{"formula": "Sc2Ga2Al", "sg": "P4/mbm, #127", "case": "neutral Ga vacancy, 30 atoms/cell", "xc": "r²SCAN", "mean outward displacement of first-shell atoms from the defect site [Å]": -0.001, "maximum change in position of a host atom [Å]": 0.143}
{"formula": "RhGaSb", "sg": "F-43m, #216", "case": "neutral Rh-on-Sb antisite defect, 24 atoms/cell", "xc": "r²SCAN", "mean outward displacement of first-shell atoms from the defect site [Å]": -0.050, "maximum change in position of a host atom [Å]": 0.116}
{"formula": "Zr8C3N4", "sg": "C2/m, #12", "case": "neutral C-on-N antisite defect (site 2 of 3), 30 atoms/cell", "xc": "r²SCAN", "mean outward displacement of first-shell atoms from the defect site [Å]": 0.007, "maximum change in position of a host atom [Å]": 0.014}
{"formula": "Mo4S7Te", "sg": "Cm, #8", "case": "neutral Te-on-S antisite defect (site 5 of 7), 24 atoms/cell", "xc": "r2SCAN+D3(BJ)", "mean outward displacement of first-shell atoms from the defect site [Å]": 0.074, "maximum change in position of a host atom [Å]": 0.085}
{"formula": "MnCu3Te4", "sg": "P-43m, #215", "case": "neutral Cu-on-Mn antisite defect, 32 atoms/cell", "xc": "GGA-PBEsol", "mean outward displacement of first-shell atoms from the defect site [Å]": 0.003, "maximum change in position of a host atom [Å]": 0.069}
{"formula": "Y2Ir3AuSi4", "sg": "C222, #21", "case": "neutral Au vacancy, 40 atoms/cell", "xc": "GGA-PBEsol", "mean outward displacement of first-shell atoms from the defect site [Å]": -0.211, "maximum change in position of a host atom [Å]": 0.219}
{"formula": "MgScPt", "sg": "Pnma, #62", "case": "neutral Pt vacancy, 24 atoms/cell", "xc": "r²SCAN", "mean outward displacement of first-shell atoms from the defect site [Å]": 0.060, "maximum change in position of a host atom [Å]": 0.246}
{"formula": "PtCu6", "sg": "R-3m", "case": "neutral Pt vacancy, 28-atom cell", "xc": "r²SCAN", "remark": "doubtful: the result may have an error that comes from the set-up or the analysis", "mean outward displacement of first-shell atoms from the defect site [Å]": -0.201}
{"formula": "Na2MoF6", "sg": "P-31m", "case": "neutral Mo-on-Na antisite, 27-atom cell", "xc": "r²SCAN", "mean outward displacement of first-shell atoms from the defect site [Å]": -0.209, "maximum change in position of a host atom [Å]": 0.251}
{"formula": "Rb2FeSe2O6", "sg": "R-3m", "case": "neutral Se vacancy, 44-atom cell", "xc": "r²SCAN", "mean outward displacement of first-shell atoms from the defect site [Å]": 0.180, "maximum change in position of a host atom [Å]": 1.750}
{"formula": "Pt9Cu3B5", "sg": "P-62m, #189", "case": "neutral B-on-Pt antisite defect (3-fold site), 34 atoms/cell", "xc": "r²SCAN", "mean outward displacement of first-shell atoms from the defect site [Å]": -0.610, "maximum change in position of a host atom [Å]": 0.930}
{"formula": "FrRb2Br3", "sg": "P-3m1, #164", "case": "neutral Fr-on-Rb antisite defect, 24 atoms/cell", "xc": "r²SCAN", "mean outward displacement of first-shell atoms from the defect site [Å]": 0.131, "maximum change in position of a host atom [Å]": 0.138}
{"formula": "Ba2GaAl", "sg": "R3m, #160", "case": "neutral Ga-on-Al antisite defect, 28 atoms/cell", "xc": "r²SCAN", "mean outward displacement of first-shell atoms from the defect site [Å]": -0.002, "maximum change in position of a host atom [Å]": 0.035}
{"formula": "Hf4NbN4", "sg": "I4/m, #87", "case": "neutral Hf-on-Nb antisite defect, 36 atoms/cell", "xc": "r²SCAN", "mean outward displacement of first-shell atoms from the defect site [Å]": -0.015, "maximum change in position of a host atom [Å]": 0.029}
{"formula": "MgZr3N", "sg": "Cmcm, #63", "case": "neutral Zr-on-Mg antisite defect, 30 atoms/cell", "xc": "r²SCAN", "mean outward displacement of first-shell atoms from the defect site [Å]": -0.003, "maximum change in position of a host atom [Å]": 0.086}
{"formula": "Zr3Co2PdAl3", "sg": "P31m, #157", "case": "neutral Al-on-Zr antisite defect, 27 atoms/cell", "xc": "r²SCAN", "mean outward displacement of first-shell atoms from the defect site [Å]": -0.057, "maximum change in position of a host atom [Å]": 0.218}
{"formula": "LaHfNO2", "sg": "I212121, #24", "case": "neutral Hf vacancy, 30 atoms/cell", "xc": "r²SCAN", "mean outward displacement of first-shell atoms from the defect site [Å]": 0.084, "maximum change in position of a host atom [Å]": 0.903}
{"formula": "NbMoCoAl9", "sg": "P312, #149", "case": "neutral Nb-on-Al antisite defect (site 1 of 4), 36 atoms/cell", "xc": "GGA-PBEsol", "mean outward displacement of first-shell atoms from the defect site [Å]": 0.026, "maximum change in position of a host atom [Å]": 0.193}
{"formula": "PdCu4", "sg": "C2/m, #12", "case": "neutral Pd vacancy, 30 atoms/cell", "xc": "r²SCAN", "mean outward displacement of first-shell atoms from the defect site [Å]": -0.058, "maximum change in position of a host atom [Å]": 0.079}
{"formula": "CaMgTi2O6", "sg": "R3, #146", "case": "neutral Ca vacancy, 40 atoms/cell", "xc": "HSE", "mean outward displacement of first-shell atoms from the defect site [Å]": 0.133, "maximum change in position of a host atom [Å]": 0.369}
{"formula": "Mg5Zn3O8", "sg": "Pm, #6", "case": "neutral O vacancy (site 6 of 8), 32 atoms/cell", "xc": "r²SCAN", "mean outward displacement of first-shell atoms from the defect site [Å]": -0.043, "maximum change in position of a host atom [Å]": 0.462}
{"formula": "CdZnSn2As4", "sg": "I-4, #82", "case": "neutral Zn vacancy, 40 atoms/cell", "xc": "r²SCAN", "mean outward displacement of first-shell atoms from the defect site [Å]": -0.225, "maximum change in position of a host atom [Å]": 0.236}
{"formula": "AlPS2Se2", "sg": "P222, #16", "case": "neutral S-on-Se antisite defect, 24 atoms/cell", "xc": "r2SCAN+D3(BJ)", "mean outward displacement of first-shell atoms from the defect site [Å]": 0.022, "maximum change in position of a host atom [Å]": 0.079}
{"formula": "Ba3Hg10In", "sg": "C2/m, #12", "case": "neutral In-on-Hg antisite defect (11-fold site), 28 atoms/cell", "xc": "r²SCAN", "mean outward displacement of first-shell atoms from the defect site [Å]": -0.007, "maximum change in position of a host atom [Å]": 0.095}